| Crystal | Symmetry | Case | Functional | Lowest q = 0 optical phonon frequency ν_opt (minus sign if imaginary) [cm⁻¹] |
|---|---|---|---|---|
| ZrPt2Ni | P4/mmm | - | GGA-PBEsol | 104.3 |
| PtCu₃ | R3̄m, No. 166 | same cell size and shape as PtNi₃ | r²SCAN | 70.97 |
| Ta₂Pb | I4/mmm, No. 139 | under biaxial strain of -3.6% in the (110) plane | GGA-PBEsol | 114.8 |
| LiAgGa2S4 | I-42m | +2.4% biaxial strain in the (001) plane, other dimensions held | HISS | 66.02 |